At the rev-vdW-DF2 level, Ir(CH3NC(CH3)NCH2) adsorbed on Ir(111) shows a shortest bond from adsorbate Ir to surface Ir of 2.42 Å, a shortest bond from adsorbate C to surface Ir of 2.10 Å, a shortest bond from adsorbate N to surface Ir of 2.06 Å, a longest C-N bond length within the adsorbate of 1.47 Å, a C-C bond length within the adsorbate of 1.51 Å and a Ir-N bond length within the adsorbate of 1.98 Å.